Simulation summary

## a-SiO₂ (4.1 OH/nm²), reaction O-H* + HfCp2Cl2 → O-Hf(C5H5)Cl2* + CpH (HfCp2Cl2 = dichlorobis(cyclopentadienyl)hafnium) at a full inhibitor layer of acetic acid (bound by AcOH + OH* → C2H3O2* + H2O; 3.4 per nm²), less one molecule per cell,, 1.45 nm² cell
HSE06-D3(BJ)//r²SCAN+rVV10 results
remark: not checked against measurements; one patch of a glass that a learned potential made; the slab has a lower form
transition-state energy referenced to the reactants at infinite separation: 0.88 eV
surface reaction barrier starting from the adsorbed state: 1.96 eV
ΔETS = ETS(with inhibitor) − ETS(without inhibitor), best site on each surface: 0.76 eV
adsorbed-product state energy with respect to the isolated reactants: -0.66 eV
ΔE, separated reactants → separated products: -0.21 eV